DFT results

| compound | symmetry | theory | E_f [eV per atom] |
|---|---|---|---|
| Pt5Hf4SnS20 | P2/m, monoclinic | r2SCAN+rVV10 | -1.0 |
| NbCoSn half-Heusler | - | r2SCAN | -0.3 |